* LaOBr(001) (matlockite structure) covered by Cd(0001): r2SCAN+rVV10 with HSE06 band edges Schottky barrier height for electrons 1.13 eV